First-principles data

Compound, Symmetry, Case, Theory, net Bader charge of copper [e], Local magnetic moment on Cu [μB], Defect relaxation volume [Å3], Shortest copper-silicon distance [angstrom], Shortest copper-rhodium distance [angstrom]
Rh1 Si1, "Pnma, #62", rhodium-site copper (Cu_Rh), DFT (r2SCAN), 0.00, 0, -0.5, 2.43, 2.75